With r2SCAN, we obtain for a (121)-oriented tetragonal Ba12PdS28Zn12Zr surface [I4/m] (remark: may be polar) a surface energy of 0.58 J m⁻². Calculations on a (21-30)-oriented hexagonal BGe3Hf5 surface [P63/mcm] with PBEsol yield a surface energy of 2.05 J m⁻². Calculations on the (10-10) surface of AgAu3Sc4O8 [P63/mmc] with r2SCAN yield a surface energy of 0.90 J m⁻². Calculations on a (140)-oriented orthorhombic Br4Cd2Li4MgTe4Zn surface [Pmc21] with r2SCAN yield a surface energy of 0.21 J m⁻². With r2SCAN, we obtain for the (100) surface of Fe2Co4ZnAl [P4/mmm] a surface energy of 2.31 J m⁻². With r2SCAN+rVV10, we obtain for the (101) surface of InCl [Cmcm] a surface energy of 0.20 J m⁻². With r2SCAN, we obtain for a (101)-oriented orthorhombic CaGe3La surface [Cmcm] a surface energy of 0.64 J m⁻². With r2SCAN+rVV10, we obtain for the (100) surface of orthorhombic SiS2 [Ibam] a surface energy of 0.13 J m⁻².